Calculations on Mn_Cu in BaMgCu2 in P63/mmc, No. 194 (1 in 16) with HSE06 hybrid DFT (remark: doubtful) yield a net spin moment of the cell of 4.512 μB. With r²SCAN+rVV10, we obtain for a neutral V interstitial in PbVAsO6 in P312 (27-atom cell) a net spin moment of the cell of 5 μB and a largest spin moment on one atom of 1.632 μB. Calculations on neutral Vac_Sr (site 1 of 2) in BaSr3S4 in P4/mmm, No. 123 (32-atom cell) with r²SCAN+rVV10 (remark: doubtful: the moment doesn't fit the electron count, so bands are partly filled on this k-mesh) yield a net spin moment of the cell of 1.782 μB and a largest spin moment on one atom of 0.241 μB. With SCAN, we obtain for neutral Vac_Cl in Sb3O4Cl in P2/c, No. 13 (32-atom cell) a net spin moment of the cell of 1 μB. With MS-PBEl, we obtain for a neutral In vacancy (site 2 of 2) in In2Ga5PAs6 in R3m (42-atom cell) (remark: doubtful: the moment doesn't fit the electron count, so bands are partly filled on this k-mesh) a net spin moment of the cell of 0.775 μB and a largest spin moment on one atom of 0.181 μB. With r²SCAN+D4, we obtain for a neutral Al vacancy (site 2 of 4) in GaAl7P8 in P-42m (64-atom cell) a net spin moment of the cell of 3 μB and a largest spin moment on one atom of 0.370 μB. With mBEEF, we obtain for Ir_Si (site 3 of 4) in 8H-SiC in P63mc, No. 186 (12.5% Ir) (remark: doubtful) a net spin moment of the cell of 0.100 μB and a largest spin moment on one atom of 0.077 μB. Calculations on Sb substituting for S in Mg5SSe4 in Immm (1 in 7) with DFT (PBEsol) yield a net spin moment of the cell of 1 μB and a largest spin moment on one atom of 0.313 μB. Calculations on neutral Vac_Ge (site 1 of 2) in MgZnGe3O8 in Cm, No. 8 (26-atom cell) with DFT (PBEsol) yield a net spin moment of the cell of 4 μB and a largest spin moment on one atom of 0.444 μB. With DFT-LDA, we obtain for Sn_Sb in Ra2MgSb2 in Ibam, No. 72 (1 in 12) (remark: doubtful: the moment doesn't fit the electron count, so bands are partly filled on this k-mesh) a net spin moment of the cell of 0.887 μB and a largest spin moment on one atom of 0.172 μB. Calculations on neutral Cl_i in AgTl2CrCl6 in C2/m, No. 12 (30-atom cell) with r2SCAN meta-GGA yield a net spin moment of the cell of 8 μB and a largest spin moment on one atom of 2.742 μB. With r2SCAN meta-GGA, we obtain for neutral Vac_Te in K3NbSeTe3 in R3m, No. 160 (32-atom cell) a net spin moment of the cell of 1.998 μB and a largest spin moment on one atom of 1.320 μB.